| formula | space group | method | result |
|---|---|---|---|
| Au₆Rb₄Cs₂Sb₃As | Pm, #6 | PBEsol | ρ_calc 7.190 g cm⁻³; mean nearest-neighbour (NN) spacing 3.006 Å; unit-cell edge length a 8.086 Å; b-axis length 6.438 Å; unit-cell parameter c 10.35 Å; conventional-cell β 107.1 degrees |
| AuRhMg₄ | P2/m, #10 | r²SCAN | ρ_calc 6.228 g cm⁻³; mean nearest-neighbour (NN) spacing 2.732 Å; average distance from Rh to its 8 nearest neighbors 2.737 Å; average distance from Au to its 8 nearest neighbors 2.737 Å |
| Ti10B3C3Si4 | P2/m | r²SCAN | ρ_calc 4.243 g cm⁻³; mean nearest-neighbour (NN) spacing 2.246 Å; unit-cell edge length a 5.408 Å; b-axis length 3.111 Å; unit-cell parameter c 15.45 Å; conventional-cell β 96.72 degrees |
| Y₂K₂Si₂SeS₇ | P1, #1 | HSE06 | ρ_calc 2.868 g cm⁻³; mean nearest-neighbour (NN) spacing 2.377 Å; unit-cell edge length a 6.446 Å; b-axis length 6.637 Å; unit-cell parameter c 8.683 Å; average S nearest-neighbor distance 2.114 Å |
| Sc₈C₄S₂TeSe | Imm2, #44 | r²SCAN | ρ_calc 4.315 g cm⁻³; mean nearest-neighbour (NN) spacing 2.437 Å; unit-cell edge length a 3.492 Å; b-axis length 24.67 Å; unit-cell parameter c 6.061 Å; average distance from Se to its 6 nearest neighbors 2.824 Å |
| CoZn₃F₈ | C2/m, #12 | r²SCAN | ρ_calc 4.863 g cm⁻³; mean nearest-neighbour (NN) spacing 2.015 Å; unit-cell edge length a 9.395 Å; b-axis length 6.307 Å; unit-cell parameter c 4.692 Å; conventional-cell β 90.11 degrees |
| Cd₅MgS₂Se₄ | Cm, #8 | HSE06 | ρ_calc 4.899 g cm⁻³; mean nearest-neighbour (NN) spacing 2.580 Å; unit-cell edge length a 22.23 Å; b-axis length 4.259 Å; unit-cell parameter c 6.922 Å; conventional-cell β 90.13 degrees |
| Zn₃Mg₃S₅Se | P1, #1 | HSE06 | ρ_calc 3.226 g cm⁻³; mean nearest-neighbour (NN) spacing 2.384 Å; unit-cell edge length a 6.856 Å; b-axis length 6.871 Å; unit-cell parameter c 7.525 Å; average distance from Zn to its 4 nearest neighbors 2.380 Å |
| In₄ZrHf₃N₈ | I4mm, #107 | r²SCAN | ρ_calc 10.16 g cm⁻³; mean nearest-neighbour (NN) spacing 2.274 Å; unit-cell edge length a 4.545 Å; unit-cell parameter c 18.96 Å; average distance from Hf to its 6 nearest neighbors 2.301 Å; average distance from Zr to its 6 nearest neighbors 2.318 Å |
| Cd₂Mg₄YLa | P4/mmm, #123 | r²SCAN | ρ_calc 4.750 g cm⁻³; mean nearest-neighbour (NN) spacing 3.135 Å; unit-cell edge length a 5.131 Å; unit-cell parameter c 7.301 Å; average distance from Cd to its 8 nearest neighbors 3.149 Å; average distance from Mg to its 8 nearest neighbors 3.149 Å |
| Fe5Ge3 | Im-3m | PBEsol | ρ_calc 9.166 g cm⁻³; mean nearest-neighbour (NN) spacing 2.445 Å; unit-cell edge length a 5.648 Å; average distance from Ge to its 8 nearest neighbors 2.445 Å |
| Cd3S2Te | C2/c | r²SCAN | ρ_calc 6.355 g cm⁻³; mean nearest-neighbour (NN) spacing 2.723 Å; unit-cell edge length a 6.969 Å; b-axis length 12.13 Å; unit-cell parameter c 6.919 Å; conventional-cell β 109.1 degrees |
| Ir2Ni12CuAg | Cmmm | r²SCAN | ρ_calc 11.28 g cm⁻³; mean nearest-neighbour (NN) spacing 2.461 Å; unit-cell edge length a 7.051 Å; b-axis length 10.20 Å; unit-cell parameter c 5.160 Å; average distance from Cu to its 12 nearest neighbors 2.538 Å |
| InAl₅Zr₁₂N₆ | P6̄2m, #189 | r²SCAN | ρ_calc 5.961 g cm⁻³; mean nearest-neighbour (NN) spacing 2.447 Å; unit-cell edge length a 5.627 Å; unit-cell parameter c 14.51 Å; average distance from In to its 12 nearest neighbors 3.146 Å; average distance from Al to its 12 nearest neighbors 3.124 Å |
| BiSbSeTe₂ | P2/m, #10 | HSE06+D3 | ρ_calc 7.002 g cm⁻³; mean nearest-neighbour (NN) spacing 2.985 Å; unit-cell edge length a 7.344 Å; b-axis length 4.231 Å; unit-cell parameter c 10.45 Å; conventional-cell β 103.6 degrees |
| Cd₄Mg₂TeSe₅ | P1, #1 | HSE06 | ρ_calc 4.849 g cm⁻³; mean nearest-neighbour (NN) spacing 2.619 Å; unit-cell edge length a 7.526 Å; b-axis length 7.530 Å; unit-cell parameter c 7.545 Å; average distance from Te to its 4 nearest neighbors 2.785 Å |